| formula | space group | case | theory | atoms-in-molecules (AIM) charge of one zinc atom 3.8 Å from the defect's center [e] | Zn Bader charge (mean of 2 atoms, 4.2 Å from defect centre) [e] | Zn Bader charge (mean of 2 atoms, 4.5 Å from defect centre) [e] | atoms-in-molecules (AIM) charge of one oxygen atom 4.5 Å from the defect's center [e] |
|---|---|---|---|---|---|---|---|
| wurtzite ZnO | P63mc | In on Zn's site next to Li on Zn's site, charge 0 | DFT-r2SCAN | 1.27 | 1.27 | 1.27 | -1.27 |